Cs2NaYCl6 [P4/mmm], P4/mmm order with 33% unlike pairs by rSCAN (remark: doubtful: it includes the strain energy of another functional's geometry) => relative energy E_rel (reference: Fm3̄m ordering) 75.82 meV per atom
Bi1 Cs2 I6 Na1 [#123], ordered, space group P4/mmm, 33% unlike pairs by r2SCAN => relative energy E_rel (reference: Fm3̄m ordering) 56.89 meV per atom
O6 Sr2 Ti1 Zr1 [#123], ordered, space group P4/mmm, 67% unlike pairs by PBEsol => relative energy E_rel (reference: Fm3̄m ordering) 15.42 meV per atom
Ba1 Ca1 O6 Ti2 [#123], ordered, space group P4/mmm, 33% unlike pairs by PBEsol => relative energy E_rel (reference: Fm3̄m ordering) -16.01 meV per atom
O6 Sn1 Sr2 Ti1 [#123], ordered, space group P4/mmm, 33% unlike pairs by PBEsol => relative energy E_rel (reference: Fm3̄m ordering) 11.67 meV per atom
Au1 Ni2 Sn1 [#131] by PBEsol (remark: doubtful: it includes the strain energy of another functional's geometry) => relative energy E_rel (reference: Fm3̄m ordering) 67.29 meV per atom
Ag1 Cs2 F6 Y1 [#123], ordered, space group P4/mmm, 67% unlike pairs by HSE06 (remark: doubtful: it includes the strain energy of another functional's geometry) => relative energy E_rel (reference: Fm3̄m ordering) 35.71 meV per atom
Ag1 Br6 Cs2 Sb1 [#123], ordered, space group P4/mmm, 67% unlike pairs by optB88-vdW (remark: doubtful: it includes the strain energy of another functional's geometry) => relative energy E_rel (reference: Fm3̄m ordering) 25.81 meV per atom
Cs2NaSbCl6 [P4/mmm], P4/mmm order with 33% unlike pairs by PET-MAD-S 1.6 (machine-learned potential) => relative energy E_rel (reference: Fm3̄m ordering) 56.83 meV per atom
Li2CaSi [P4/mmm], P4/mmm order with 33% unlike pairs by PBEsol (remark: doubtful: it includes the strain energy of another functional's geometry) => relative energy E_rel (reference: Fm3̄m ordering) 338.3 meV per atom
Ba2FeTeO6 [P4/mmm], P4/mmm order with 67% unlike pairs by MACE-MPA-0 (machine-learned potential) => relative energy E_rel (reference: Fm3̄m ordering) 55.19 meV per atom
Ag1 Au1 Ti6 [#123], ordered, space group P4/mmm, 67% unlike pairs by optB86b-vdW (remark: doubtful: it includes the strain energy of another functional's geometry) => relative energy E_rel (reference: Fm3̄m ordering) 0.647 meV per atom